When Ta2NbRu6Pt3 in C2/m (at 2 GPa) is calculated with HSEsol, the volume is 14.2 Å³ per atom.